DFT results

gas-phase dissociative ionization e⁻ + ZnEt(NiPr2) → ZnEt + NiPr2⁺ (rearranged) + 2 e⁻ by PBE0-D3(BJ)//ωB97X-D3(BJ) (remark: not checked against measurements) -> thermodynamic energy threshold E_thr at 0 K 8.06 eV
gaseous GeF3(OH)⁻, doublet, anion of: trifluoro(hydroxy)germane by ωB97X-D3(BJ) -> Ge partial atomic charge (Hirshfeld) 0.31 e, lowest F Hirshfeld atomic charge -0.37 e, max. Hirshfeld charge on one F atom -0.32 e, Hirshfeld charge on the hydroxyl group -0.27 e, Hirshfeld spin population ρ_spin(Ge) 0.63, minimum F atomic spin population (Hirshfeld) 0.04
gas-phase reaction WBr3 → WBr2 + Br by ωB97M(2)//PBE0-D3(BJ) (remark: not checked against measurements; a ground state's spin is unsure) -> reaction enthalpy at 298 K 367.7 kJ/mol
SiCl2 adsorbate on the silicon-terminated (111) face of C54-structured TiSi2 already covered by 8.8 additional silicon atoms per square nanometer, in-plane cell area 1.36 nm² by r2SCAN+rVV10//rev-vdW-DF2 (remark: the same calculation in rev-vdW-DF2 missed its lab check on clean surfaces) -> E_ad (negative = bound) -2.24 eV, change in adsorbate binding energy from the clean surface (positive = weakened, negative = strengthened) -0.03 eV
the reaction MoH2(cyclo[CCHCHCHCH])(Cp)* → MoH2(Cp)* + cyclo[CCHCHCHCH]* on Mo(110) by RPBE//rev-vdW-DF2 -> activation energy (E_a) relative to the adsorbed reactant state 0.79 eV
gas-phase dissociative electron attachment e⁻ + Hf(NMe2)2(OMe) → Hf(NMe2)(OMe) + NMe2⁻ by PBE0-D3(BJ)//ωB97X-D3(BJ) (remark: not checked against measurements) -> thermodynamic energy threshold E_thr at 0 K 3.36 eV
gaseous Mg(iPr-amd)2, name: bis(N,N'-diisopropylacetamidinato)magnesium by ωB97X-D3(BJ) -> zero-point energy E_ZP 13.379 eV
nitrogen incorporated in place of oxygen in the amorphous InGaZnO4 network, O site originally coordinated by Ga (1.89 Å), two Zn (2.07 and 2.15 Å) and In (2.13 Å) by HISS (remark: a learned potential made the glass; not checked against measurements, and a related check on crystals missed; one site in one model) -> (+1/−1) thermodynamic transition level below the conduction band edge 1.03 eV, (+1/−1) thermodynamic transition level above the valence band edge 2.40 eV
gas-phase dissociation SiMe3(dmae) → SiMe3 + dmae, dmae: 2-dimethylaminoethoxo by r2SCAN-D4//ωB97X-D3(BJ) (remark: not checked against measurements) -> ΔE_diss(0 K) 4.49 eV
one Ir atom on free-standing pristine monolayer 1T-TiS2, where it lands by r2SCAN+rVV10 -> q_Bader(Ir) 0.00 e, shortest Ir-S distance 2.21 Å, shortest Ir-Ti distance 2.73 Å
amorphous MoO3 slab with a surface OH density of 4.1 per nm², modeling the native oxide on molybdenum, reaction OH* + Hacac → acac* + H2O (Hacac = acetylacetone (enol)), 10 Pa gas pressure, 1.46 nm² cell by transition-state theory on optB88-vdW//r2SCAN+rVV10 (remark: r2SCAN+rVV10 missed its lab check on sticking probabilities; one patch of a glass that a learned potential made) -> log10 of the reaction probability at 250 °C -0.2
V_O–N complex (2 N in place of 2 O next to the vacancy) near the a-SiO2/a-InGaZnO4 interface in model 2, a-InGaZnO4 side of interface 2, d = 0.5 Å by HISS (remark: one site in one model; shallow levels aren't counted; the defect moves or rebonds away from this site; includes a wider rearrangement of the stack) -> stable charge state at the a-InGaZnO4 VBM 4 e, equilibrium charge state at E_F = E_C in a-InGaZnO4 0.00 e
the reaction Ni(iPr-amd)2(g) + 2 SiH4(g) → NiSi2(s) + 2 CH3CH(CH3)NCHCH3(g) + 2/3 CH3CHCH2(g) + 2 CH3CN(g) + 5 H2(g), iPr-amd: N,N'-diisopropylacetamidinate by r2SCAN+rVV10//rev-vdW-DF2 (remark: this method missed its lab check, putting depositions too far uphill) -> ΔE_rxn (electronic) 1.76 eV, Gibbs free energy of reaction at 200 °C and 1 bar partial pressure of each gas -3.66 eV, Gibbs free energy of reaction at 300 °C and 1 bar partial pressure of each gas -4.64 eV, Gibbs free energy of reaction at 400 °C and 1 bar partial pressure of each gas -5.62 eV
bare Ru(0001), reaction AlMe3 → C3H8Al* + H* (by C-H scission; AlMe3 = trimethylaluminium) at a full inhibitor layer of acetic acid (bound by AcOH → C2H3O2* + ½ H2; 7.6 per nm²), 1.57 nm² cell, gas at 10 Pa by transition-state theory on rev-vdW-DF2//r2SCAN+rVV10 (remark: not checked against measurements; from a constrained structure, not a true saddle; the final products' energy is unknown; the inhibitors move aside, over an unknown barrier; with estimated vibrations) -> lg(r_net / s⁻¹) per site, competing pathways excluded, T = 150 °C -31.4, lg(r_net / s⁻¹) per site, competing pathways excluded, T = 250 °C -25.6, lg(r_net / s⁻¹) per site, competing pathways excluded, T = 350 °C -21.7
slab model of the tetragonal ZrO2 (101) surface (P42/nmc, free-standing, 6 cation layers), indexed on a 3.6 × 3.6 × 5.2 Å cell, bare, doped with 1 Ti for Zr per 45 Å² cell, dopants in the middle layers by PBEsol on r2SCAN+rVV10 geometries (remark: not checked against measurements) -> E_sol vs. TiO2 (rutile, consumed) and ZrO2 (monoclinic, released) 0.231 eV per Ti, size of the change in the vacuum-level discontinuity caused by doping 0.02 eV
*CH3Cl → *CH3 + *Cl on the Al/Ni-terminated NiAl(110) facet by rev-vdW-DF2 (remark: not checked against measurements) -> ΔE of reaction with adsorbates at infinite separation -0.80 eV
hydrogen transfer from adsorbed CNH2 to the Si-terminated HfSi(210) surface (b < c < a setting) to form adsorbed CNH by rev-vdW-DF2 (remark: this method missed its lab check) -> activation energy (E_a) relative to the adsorbed reactant state 1.16 eV
the reactant complex of the gas-phase oxidative addition CuI + HCl → CuHClI, singlet by ωB97X-D3(BJ) -> S − S(separated reactants) at 298 K and 1 bar -113.5 J/(mol K), Hirshfeld group charge Q of the atoms originating from the first reactant -0.20 e
NEt3 adsorbed on amorphous SiO2 with 4.1 F per nm², adsorbed as the whole molecule, 0.69 per square nanometre by ωB97M-V//r2SCAN+rVV10 (remark: not checked against measurements; one small patch, and a learned potential made the glass; the surface is metastable, as it has a lower form) -> energy of adsorption, negative when adsorption is favorable -0.69 eV
amorphous phase of Si4O5N2, reaction Si-O + H2O → Si-OH + H-O of one molecule with one Si-O bond, reacted configuration for one typical 1.62 Å bond, starting first shell of attacked Si: 4 O, of departing O: 2 Si, starting angle at O 128° by r2SCAN+rVV10 (remark: a learned potential made the glass; other bonds change too) -> d(Si–O) between the attacked and leaving atoms 3.26 Å, distance between the attacked Si and the O of the molecule 1.66 Å, distance between the attacking molecule's oxygen and the transferring hydrogen 2.34 Å, d(O_leaving–H_transferred) 0.96 Å
(benzene)(1,3-cyclohexadiene)ruthenium adsorbed on 4H-SiC(0001), with one OH on each top Si atom, adsorbed as the whole molecule, 1.02 per square nanometre by r2SCAN+rVV10 (remark: an idealized termination) -> net atoms-in-molecules (Bader) charge on the adsorbate 0.01 e, adsorbate-induced shift of the vacuum level -0.03 eV
a free-standing (001) film of 7 cation layers cut from monoclinic (P21/c) Hf0.5Zr0.5O2, Hf and Zr in alternate planes, bare by HSE06 on r2SCAN+rVV10 geometries (remark: this method missed its lab check; the k-mesh can miss a band edge) -> bulk-referenced IP of the surface with the higher vacuum energy 8.44 eV, E_vac − E_VBM(bulk) on the side with the lower vacuum level 8.33 eV
gaseous PtF2⁺, quartet, cation of: platinum difluoride by ωB97X-D3(BJ) -> zero-point energy E_ZP 0.118 eV
polar orthorhombic (Pca21) ZrO2 with Sr on 3.12% of the cation sites and compensating vacancies on 1.56% of the O sites, (111) film at -2% biaxial strain, one quasi-random Zr31SrO63 cell, uniform polarization reversal with oxygen crossing the cation planes, through Pbcm by HSE06 on r2SCAN+rVV10 geometries -> calculated energy band gap (at the transition state) 4.88 eV